r2SCAN+rVV10 run on SrCl2(111)/hexagonal BN(0001) finished: interfacial work of separation = 0.211 J m⁻², shortest interatomic distance across the interface = 3.26 Å, dipole-induced potential shift at the interface = 0.365 eV
r2SCAN+rVV10 run on Mo(110)/Cr2AlC(0001), coincidence cell 2 finished: interfacial work of separation = 5.67 J m⁻², shortest interatomic distance across the interface = 2.38 Å, contact potential difference = -0.00741 eV
r2SCAN+rVV10 run on CuScS2(11-20)/BaAu2P4(011) finished: interfacial work of separation = 1.11 J m⁻², shortest interatomic distance across the interface = 2.23 Å, dipole-induced potential shift at the interface = -0.107 eV
r2SCAN+rVV10 run on LiBr(100)/CsBr(100) finished: interfacial work of separation = 0.109 J m⁻², shortest interatomic distance across the interface = 3.75 Å, dipole-induced potential shift at the interface = 0.113 eV
r2SCAN+rVV10 run on Pt(111)/hexagonal Co(10-11), coincidence cell 4 finished: interfacial work of separation = 4.96 J m⁻², shortest interatomic distance across the interface = 2.45 Å, contact potential difference = 1.03 eV
r2SCAN+rVV10 run on Y2BiO2(001)/SrSnO3(010) (remark: this method failed a lab check: work of separation) finished: interfacial work of separation = 3.21 J m⁻²
r2SCAN+rVV10 run on Ta2B(101)/Li2Te(111) (remark: this method failed a lab check: work of separation) finished: interfacial work of separation = 1.35 J m⁻²
r2SCAN+rVV10 run on R-3m KLaS2(0001) on R-3m RbSmS2(0001), fit 2 finished: interfacial work of separation = 1.24 J m⁻², shortest interatomic distance across the interface = 3.24 Å, dipole-induced potential shift at the interface = 0.272 eV
r2SCAN+rVV10 run on Li2O(111)/trigonal Si3N4(10-10) finished: interfacial work of separation = 2.08 J m⁻², shortest interatomic distance across the interface = 1.61 Å, dipole-induced potential shift at the interface = -1.70 eV
r2SCAN+rVV10 run on Ti3O(0001)/AlSb(111)B (remark: this method failed a lab check: work of separation) finished: interfacial work of separation = 3.08 J m⁻²
r2SCAN+rVV10 run on Ge(111)/MgAl2C2(0001) finished: interfacial work of separation = 1.52 J m⁻², shortest interatomic distance across the interface = 2.04 Å, dipole-induced potential shift at the interface = 1.80 eV
r2SCAN+rVV10 run on Pnma YScO3(001) on Fd-3m Co3O4(110) finished: interfacial work of separation = 2.72 J m⁻², shortest interatomic distance across the interface = 1.83 Å, dipole-induced potential shift at the interface = -1.31 eV
r2SCAN+rVV10 run on Pm-3m LaAlO3(110) on Cmcm Ta3N5(001) finished: interfacial work of separation = 1.93 J m⁻², shortest interatomic distance across the interface = 1.99 Å, dipole-induced potential shift at the interface = 0.639 eV
r2SCAN+rVV10 run on KCl(100)/HgI2(001) finished: interfacial work of separation = 0.207 J m⁻², shortest interatomic distance across the interface = 3.79 Å, dipole-induced potential shift at the interface = -0.309 eV
r2SCAN+rVV10 run on Ba2ZrS4(001)/Sr2SnS4(010) finished: interfacial work of separation = 0.466 J m⁻², shortest interatomic distance across the interface = 2.75 Å, dipole-induced potential shift at the interface = 0.0544 eV
r2SCAN+rVV10 run on P63mc AlN(10-10) on Pnma ScAlO3(110) finished: interfacial work of separation = 2.78 J m⁻², shortest interatomic distance across the interface = 1.73 Å, dipole-induced potential shift at the interface = 0.151 eV
r2SCAN+rVV10 run on SrTiO3(100)/tetragonal BaTiO3(100) finished: interfacial work of separation = 2.97 J m⁻², shortest interatomic distance across the interface = 1.92 Å, dipole-induced potential shift at the interface = -2.80 eV
r2SCAN+rVV10 run on NdSe(100)/GaAs(100) (remark: this method failed a lab check: work of separation) finished: interfacial work of separation = 1.15 J m⁻²
r2SCAN+rVV10 run on P2/c YTaO4(001) on C2/c Nb2O5(100) finished: interfacial work of separation = 2.42 J m⁻², shortest interatomic distance across the interface = 2.02 Å, dipole-induced potential shift at the interface = -0.211 eV
r2SCAN+rVV10 run on Ir(111) on CaWO4(001) (scheelite structure) (remark: this method failed a lab check: a work of adhesion's change between two substrates) finished: interfacial work of separation = 0.660 J m⁻², effective work of adhesion min(W_sep, 2γ_metal) = 0.655 J m⁻², wetting angle = 141 deg
r2SCAN+rVV10 run on MgGeN2(010)/ZnSiN2(010) finished: interfacial work of separation = 4.70 J m⁻², shortest interatomic distance across the interface = 1.74 Å, dipole-induced potential shift at the interface = -0.944 eV
r2SCAN+rVV10 run on Fm-3m PbF2(111) on Cmc21 Ag5SbS4(110) finished: interfacial work of separation = 0.422 J m⁻², shortest interatomic distance across the interface = 2.33 Å, dipole-induced potential shift at the interface = -0.697 eV
r2SCAN+rVV10 run on ZnF2(100)/TiO2(101) [I41/amd] finished: interfacial work of separation = 0.872 J m⁻², shortest interatomic distance across the interface = 1.88 Å, dipole-induced potential shift at the interface = 0.138 eV
r2SCAN+rVV10 run on TbAs(100)/CuSe2(101) finished: interfacial work of separation = 0.740 J m⁻², shortest interatomic distance across the interface = 2.40 Å, contact potential difference = -1.22 eV